Simulation summary

When the complex formed by Ta incorporated on the Hf sublattice and C incorporated on the O sublattice (TaHf–CO) in ordered Hf0.5Zr0.5O2 (space group Pc) (polar orthorhombic phase, Hf and Zr in alternate (001) planes, charge 0, spin 1/2, on the O site with 2 Hf and 1 Zr at a mean 2.11 Å, about C1 symmetry, nucleus: O with 1 Hf at 2.13 Å, 2 Zr at 2.15 to 2.28 Å and 1 Ta at 2.21 Å, 2.73 Å from the atom with the most spin) is calculated with DD-PBE0 on HSE06 geometries (remark: this charge is never the stable one), the isotropic hyperfine interaction with the oxygen-17 nucleus is -22.0 MHz, the ¹⁷O dipolar hyperfine coupling T (A∥ = a_iso + 2T) is -6.36 MHz, the eQV_zz/h at the ¹⁷O nucleus is -2.21 MHz and the Voronoi spin population of the atom is 0.045 electrons. We ran LDA + Kubo-Greenwood on PBEsol geometries on randomly placed Mn atoms on Mo sites in Mo (space group Im-3m) (defect-to-lattice-site ratio 12.0:100, initial spin moments aligned parallel, no thermal displacements, directional average) (remark: functionals differ widely on it; from only two cells) and found that its single-spin-channel residual resistivity ρ0 (spin parallel to the initial magnetisation) is 65 micro-ohm cm and its spin-down residual resistivity (spin antiparallel to the initial moments) is 5.3 micro-ohm cm.